Calculated properties

formula, system, theory, remark, result
neutral O atom interacting with a neutral Te atom in vacuum, "lowest state found, E(AB) − E(A) − E(B)", scalar-relativistic ωB97M-V, not checked against measurements, pair potential V(r) at r = 1.1 Å 39.80 eV; pair potential V(r) at r = 1.2 Å 21.32 eV; pair potential V(r) at r = 1.3 Å 9.965 eV; pair potential V(r) at r = 1.4 Å 3.195 eV; pair potential V(r) at r = 1.5 Å -0.682 eV; pair potential V(r) at r = 1.6 Å -2.750 eV
an isolated pair of neutral Ca and Ni atoms, "lowest electronic state found, relative to the separate atoms", scalar-relativistic ωB97M-V, not checked against measurements, pair potential V(r) at r = 0.5 Å 1049.3 eV; pair potential V(r) at r = 0.6 Å 546.5 eV; pair potential V(r) at r = 0.7 Å 295.5 eV; pair potential V(r) at r = 0.8 Å 169.5 eV; pair potential V(r) at r = 0.9 Å 102.0 eV; pair potential V(r) at r = 1 Å 62.62 eV
neutral V atom interacting with a neutral Pt atom in vacuum, "lowest state found, E(AB) − E(A) − E(B)", scalar-relativistic MP2, "not checked against measurements; lacks spin-orbit coupling, which matters here; less sure, as one determinant describes the pair poorly", pair potential V(r) at r = 1.8 Å -2.896 eV
neutral As atom interacting with a neutral Se atom in vacuum, "lowest state found, E(AB) − E(A) − E(B)", scalar-relativistic PBE0, not checked against measurements, pair potential V(r) at r = 2 Å -3.140 eV
neutral Cs atom interacting with a neutral Lu atom in vacuum, "lowest state found, E(AB) − E(A) − E(B)", scalar-relativistic MP2, "not checked against measurements; less sure, as one determinant describes the pair poorly", pair potential V(r) at r = 2.2 Å 4.606 eV
neutral B atom interacting with a neutral Re atom in vacuum, "lowest state found, E(AB) − E(A) − E(B)", scalar-relativistic LDA, not checked against measurements, pair potential V(r) at r = 0.5 Å 578.3 eV; pair potential V(r) at r = 0.6 Å 322.0 eV
neutral Ca atom interacting with a neutral Zr atom in vacuum, "lowest state found, E(AB) − E(A) − E(B)", scalar-relativistic CCSD(T), not checked against measurements, pair potential V(r) at r = 1.5 Å 18.73 eV; pair potential V(r) at r = 1.6 Å 12.82 eV; pair potential V(r) at r = 1.8 Å 5.954 eV; pair potential V(r) at r = 2 Å 2.799 eV; pair potential V(r) at r = 2.6 Å 0.468 eV
neutral K atom interacting with a neutral Ti atom in vacuum, "lowest state found, E(AB) − E(A) − E(B)", scalar-relativistic LDA, not checked against measurements, pair potential V(r) at r = 0.2 Å 8059.6 eV; pair potential V(r) at r = 0.25 Å 5139.3 eV; pair potential V(r) at r = 0.3 Å 3378.7 eV; pair potential V(r) at r = 0.35 Å 2311.5 eV; pair potential V(r) at r = 0.4 Å 1629.8 eV; pair potential V(r) at r = 0.45 Å 1179.2 eV